Formula	Symmetry	System	Functional	Remark	Result
Sr$_5$Ti$_2$N$_6$ (strontium titanium nitride)	C2/c, No. 15	$\mathrm{Ti_{Sr}}$, Wyckoff site 8f, x = 0.16, y = 0.38, z = 0.72	hybrid DFT (HSE06)	further charges may be stable	transition level above valence band (+2/+1) 1.83 eV; transition level below conduction band (+2/+1) 0.76 eV; transition level above valence band (+1/0) 2.35 eV; transition level below conduction band (+1/0) 0.24 eV
Ca2RuIrGe2	Ibam	(010) surface, ending in Ca over Ge	DFT (r2SCAN)	-	outer atoms move out from slab middle (Ca) -0.03 Å
SrBa$_2$TeO$_6$	R$\bar{3}$, No. 148	$\mathrm{La_{Sr}}$, at the chemical potential limit most favorable to the defect	r2SCAN with HSE06 band edges	-	formation energy with Fermi level at valence band top (charge +1) -3.06 eV; formation energy with Fermi level at valence band top (charge -1) 5.76 eV
HfZr2IrAu2Al3	Amm2	(011) surface, ending in Zr over Au	DFT (r2SCAN)	-	work function 3.49 eV
sinoite (disilicon dinitride oxide)	-	($\mathrm{C_{N}}$–$\mathrm{P_{Si}}$) defect complex	hybrid DFT (HSE06)	-	binding energy (positive if they attract) (C_N(0) + P_Si(+1) → C_N–P_Si(+1)) 0.45 eV; binding energy (positive if they attract) (C_N(-1) + P_Si(+1) → C_N–P_Si(0)) 1.72 eV; binding energy (positive if they attract) (C_N(-1) + P_Si(-1) → C_N–P_Si(-2)) -0.26 eV
SrSnS3	Pnma	interstitial Sn	r2SCAN with HSE06 band edges	further charges may be stable	transition level above valence band (+1/0) 1.40 eV; transition level below conduction band (+1/0) 0.21 eV
C	Fd-3m	Be on C's site next to Sn on C's site	hybrid DFT (HSE06)	-	transition level above valence band (+1/0) 0.45 eV; transition level below conduction band (+1/0) 4.85 eV; transition level above valence band (0/-1) 4.89 eV; transition level below conduction band (0/-1) 0.42 eV; transition level above valence band (-1/-2) 5.27 eV; transition level below conduction band (-1/-2) 0.03 eV
dimagnesium tricarbide(20$\bar{1}$) surface	C2/m, No. 12	top layer C, then Mg, C and Mg	DFT (r2SCAN)	-	surface energy 0.89 J/m2
Mg(AsF6)2	P-1	-	r2SCAN+rVV10	-	layer thickness between outermost nuclei 6.80 Å; layer spacing in the crystal 7.96 Å; shortest contact between layers 2.84 Å
germanous oxide	Pca2$_1$, No. 29	$\mathrm{O_{i}}$, at the chemical potential limit most favorable to the defect	r2SCAN+rVV10 with HSE06 band edges	further charges may be stable	formation energy with Fermi level at valence band top (charge 0) 1.32 eV; formation energy with Fermi level at valence band top (charge -2) 3.99 eV
ScSiTe$_3$	P$\bar{3}$1m, No. 162	$\mathrm{V_{Si}}$	hybrid DFT (HSE06)	further charges may be stable	transition level above valence band (-1/-2) 0.83 eV; transition level below conduction band (-1/-2) 0.41 eV
Hg$_2$AsO$_4$F	C2/c, No. 15	$\mathrm{V_{F}}$	r2SCAN with HSE06 band edges	-	transition level above valence band (+1/0) 2.18 eV; transition level below conduction band (+1/0) 0.03 eV
BaSrFe$_4$O$_8$ (barium strontium iron oxide)	P$\bar{3}$1m, No. 162	$\mathrm{V_{O}}^{0}$, Wyckoff position 2c at (1/3, 2/3, 0), O-rich limit	r2SCAN+U	-	change of net moment 0.0 μB
diantimony trisulfide	C2/m, No. 12	$\mathrm{Sn_{Sb}}$, site multiplicity 4, Wyckoff letter i, coordinates 0.13, 0, 0.49	hybrid DFT (HSE06)	-	transition level above valence band (+1/-1) 0.68 eV; transition level below conduction band (+1/-1) 0.93 eV
Zr6MnGe2	P-62m	(10-10) surface, ending in Zr over Ge	DFT (r2SCAN)	-	tensile surface stress averaged over directions 0.8 N/m
lanthanum diselenide	P2$_1$/c, No. 14	$\mathrm{N_{Se}}$, at (0.5, 0.68, 0.38) on a 4e lattice site	r2SCAN+rVV10 with HSE06 band edges	-	transition level above valence band (0/-1) 0.01 eV; transition level below conduction band (0/-1) 0.67 eV